- rutile titanium(IV) oxide in No. 136, Ga_Ti-Ga_Ti associate, charge -1, spin 1/2, about C2 symmetry, nucleus: Ti with 6 O at 1.92 to 2.01 Å, 4.53 Å from the atom with the most spin, mean of 2 alike: PBEsol on HSE06 geometries (remark: this charge is never the stable one) isotropic ⁴⁷Ti hyperfine coupling a -0.08 MHz, axial ⁴⁷Ti hyperfine coupling b (A∥ = a + 2b) -0.09 MHz, quadrupole coupling eQVzz/h of ⁴⁷Ti -18.5 MHz, net spin on the atom (in its Voronoi cell) -0.001 electrons